Crystal  Space group  Case  Method  Remark  Result  expt.
KSnF3  P21/m  -  r2SCAN  -  unit-cell parameter a 4.311 Å; cell parameter along the b axis 5.903 Å; ρ 3.622 g/cm³; mean distance to the closest neighbouring atom 2.198 Å; conventional unit cell angle β 90.21 degrees; average bond length from Sn to its 4 closest atoms 2.130 Å  -
Mg2Sc2MoWO8  C2/m  +0.75% uniaxial strain along [010]  HSE06  not the ground state  unit-cell parameter a 10.56 Å; cell parameter along the b axis 6.360 Å; lattice parameter c 5.833 Å; ρ 5.541 g/cm³; mean distance to the closest neighbouring atom 2.014 Å; distance from oxygen to the closest atom in its first coordination shell 1.961 Å  -
LiNbO3-type magnesium metasilicate  -  -  r2SCAN  -  unit-cell parameter a 4.825 Å; lattice parameter c 12.43 Å; ρ 3.991 g/cm³; mean distance to the closest neighbouring atom 1.804 Å; distance from silicon to the closest atom in its first coordination shell 1.756 Å; longest Si bond length in the first coordination shell 1.860 Å  MgSiO3 (orthorhombic): density = 3.198 g/cm³ (single crystal, 298 K, X-ray density)
tin lead silicide (Sn2PbSi)  #122  +2% uniaxial deformation along [110]  r2SCAN  -  unit-cell parameter a 6.455 Å; lattice parameter c 12.51 Å; ρ 6.024 g/cm³; mean distance to the closest neighbouring atom 2.696 Å; distance from tin to the closest atom in its first coordination shell 2.626 Å; longest Sn bond length in the first coordination shell 2.924 Å  -
tin silicide (SnSi2)  #74  ε_biax = -0.75% in the (001) plane  r2SCAN  -  unit-cell parameter a 4.025 Å; cell parameter along the b axis 12.25 Å; lattice parameter c 5.859 Å; ρ 4.021 g/cm³; mean distance to the closest neighbouring atom 2.430 Å; distance from tin to the closest atom in its first coordination shell 2.588 Å  -
Ag2In  Cmcm  -  r2SCAN  -  unit-cell parameter a 9.007 Å; cell parameter along the b axis 5.240 Å; lattice parameter c 4.811 Å; ρ 9.669 g/cm³; mean distance to the closest neighbouring atom 2.926 Å; distance from indium to the closest atom in its first coordination shell 2.950 Å  -
Na2Li2SrP2  R-3m  -  r2SCAN  -  unit-cell parameter a 4.449 Å; lattice parameter c 25.55 Å; ρ 2.382 g/cm³; mean distance to the closest neighbouring atom 2.768 Å  -
Pb2CdSnSe4  R-3m  -  HSE06  -  unit-cell parameter a 4.254 Å; lattice parameter c 41.61 Å; ρ 7.343 g/cm³; mean distance to the closest neighbouring atom 2.975 Å  -
Al3NPAs  #156  +2% uniaxial deformation along [1-100]  r2SCAN  -  unit-cell parameter a 3.709 Å; lattice parameter c 18.14 Å; ρ 3.135 g/cm³; mean distance to the closest neighbouring atom 2.143 Å; distance from nitrogen to the closest atom in its first coordination shell 1.885 Å; longest N bond length in the first coordination shell 1.886 Å  -
thallium vanadium fluoride (Tl2VF6)  #225  +1.6% uniaxial deformation along [111]  PBEsol  -  unit-cell parameter a 8.505 Å; ρ 6.196 g/cm³; mean distance to the closest neighbouring atom 2.102 Å; distance from thallium to the closest atom in its first coordination shell 3.000 Å; longest Tl bond length in the first coordination shell 3.044 Å; average transverse strain -0.581 %  -
chromium titanium hafnium nitride (CrTiHfN3)  #44  -  r2SCAN  -  unit-cell parameter a 3.062 Å; cell parameter along the b axis 4.367 Å; lattice parameter c 9.131 Å; ρ 8.714 g/cm³; mean distance to the closest neighbouring atom 2.116 Å; average bond length from Ti to its 6 closest atoms 2.165 Å  -
Pb3CdSSe3  #44  -  r²SCAN+rVV10  -  unit-cell parameter a 4.103 Å; cell parameter along the b axis 8.550 Å; lattice parameter c 12.26 Å; ρ 7.745 g/cm³; mean distance to the closest neighbouring atom 2.774 Å; distance from lead to the closest atom in its first coordination shell 2.690 Å  -